First-principles data

isolated neutral Ca–Ti diatomic system, lowest potential curve found, separated-atom asymptote set to zero by scalar-relativistic CCSD(T) (remark: not checked against measurements) => energy relative to the separated atoms at R = 0.6 Å 538.1 eV, energy relative to the separated atoms at R = 0.7 Å 320.5 eV, energy relative to the separated atoms at R = 0.8 Å 191.7 eV, energy relative to the separated atoms at R = 0.9 Å 121.7 eV, energy relative to the separated atoms at R = 1 Å 81.81 eV, energy relative to the separated atoms at R = 1.1 Å 54.67 eV
isolated neutral Ca–Nb diatomic system, lowest potential curve found, separated-atom asymptote set to zero by scalar-relativistic CCSD(T) (remark: not checked against measurements; less sure, as one determinant describes the pair poorly) => energy relative to the separated atoms at R = 2 Å 1.940 eV, energy relative to the separated atoms at R = 2.2 Å 0.634 eV, energy relative to the separated atoms at R = 2.4 Å -0.082 eV
isolated neutral Li–Ar diatomic system, lowest potential curve found, separated-atom asymptote set to zero by scalar-relativistic CCSD(T) (remark: not checked against measurements) => energy relative to the separated atoms at R = 0.25 Å 910.5 eV, energy relative to the separated atoms at R = 0.3 Å 632.6 eV, energy relative to the separated atoms at R = 0.35 Å 448.9 eV, energy relative to the separated atoms at R = 0.4 Å 324.7 eV, energy relative to the separated atoms at R = 0.45 Å 239.8 eV, energy relative to the separated atoms at R = 0.5 Å 181.1 eV
isolated neutral K–Ni diatomic system, lowest potential curve found, separated-atom asymptote set to zero by scalar-relativistic MP2 (remark: not checked against measurements) => energy relative to the separated atoms at R = 0.5 Å 1014.5 eV, energy relative to the separated atoms at R = 0.6 Å 539.4 eV, energy relative to the separated atoms at R = 0.7 Å 293.3 eV, energy relative to the separated atoms at R = 0.8 Å 168.4 eV, energy relative to the separated atoms at R = 0.9 Å 101.4 eV, energy relative to the separated atoms at R = 1 Å 62.52 eV
an isolated pair of neutral Be and Ag atoms, lowest electronic state found, relative to the separate atoms by scalar-relativistic MP2 (remark: not checked against measurements) => energy relative to the separated atoms at R = 0.9 Å 53.71 eV, energy relative to the separated atoms at R = 1 Å 32.82 eV, energy relative to the separated atoms at R = 1.1 Å 20.33 eV, energy relative to the separated atoms at R = 1.2 Å 12.64 eV, energy relative to the separated atoms at R = 1.3 Å 7.728 eV, energy relative to the separated atoms at R = 1.4 Å 4.509 eV
isolated neutral P–Os diatomic system, lowest potential curve found, separated-atom asymptote set to zero by scalar-relativistic ωB97M-V (remark: not checked against measurements; lacks spin-orbit coupling, which matters here) => energy relative to the separated atoms at R = 0.9 Å 195.3 eV, energy relative to the separated atoms at R = 1 Å 120.5 eV, energy relative to the separated atoms at R = 1.1 Å 74.12 eV, energy relative to the separated atoms at R = 1.2 Å 45.43 eV, energy relative to the separated atoms at R = 1.3 Å 27.18 eV, energy relative to the separated atoms at R = 1.4 Å 15.00 eV
isolated neutral Xe–La diatomic system, lowest potential curve found, separated-atom asymptote set to zero by scalar-relativistic CCSD(T) (remark: not checked against measurements; less sure, as one determinant describes the pair poorly) => energy relative to the separated atoms at R = 1.1 Å 246.9 eV, energy relative to the separated atoms at R = 1.4 Å 94.06 eV
isolated neutral S–Bi diatomic system, lowest potential curve found, separated-atom asymptote set to zero by scalar-relativistic MP2 (remark: not checked against measurements; less sure, as one determinant describes the pair poorly) => energy relative to the separated atoms at R = 0.5 Å 1929.0 eV
isolated neutral Nb–Ba diatomic system, lowest potential curve found, separated-atom asymptote set to zero by scalar-relativistic MP2 (remark: not checked against measurements; less sure, as one determinant describes the pair poorly) => energy relative to the separated atoms at R = 0.8 Å 648.3 eV, energy relative to the separated atoms at R = 2.4 Å -0.198 eV, energy relative to the separated atoms at R = 2.6 Å -0.707 eV
an isolated pair of neutral F and Nb atoms, lowest electronic state found, relative to the separate atoms by scalar-relativistic MP2 (remark: not checked against measurements) => energy relative to the separated atoms at R = 0.3 Å 2895.6 eV, energy relative to the separated atoms at R = 0.35 Å 1966.7 eV, energy relative to the separated atoms at R = 0.4 Å 1387.6 eV, energy relative to the separated atoms at R = 0.45 Å 1011.5 eV, energy relative to the separated atoms at R = 0.5 Å 753.9 eV, energy relative to the separated atoms at R = 0.6 Å 423.7 eV
an isolated pair of neutral H and Cs atoms, lowest electronic state found, relative to the separate atoms by scalar-relativistic CCSD(T) (remark: not checked against measurements) => energy relative to the separated atoms at R = 0.05 Å 10209.3 eV, energy relative to the separated atoms at R = 0.07 Å 6371.4 eV, energy relative to the separated atoms at R = 0.1 Å 3698.7 eV, energy relative to the separated atoms at R = 0.125 Å 2567.0 eV, energy relative to the separated atoms at R = 0.15 Å 1885.0 eV, energy relative to the separated atoms at R = 0.2 Å 1134.9 eV
isolated neutral Cr–Sr diatomic system, lowest potential curve found, separated-atom asymptote set to zero by scalar-relativistic r2SCAN (remark: not checked against measurements) => energy relative to the separated atoms at R = 2 Å 2.431 eV, energy relative to the separated atoms at R = 2.2 Å 1.428 eV, energy relative to the separated atoms at R = 2.4 Å 0.598 eV, energy relative to the separated atoms at R = 2.6 Å 0.030 eV, energy relative to the separated atoms at R = 2.8 Å -0.309 eV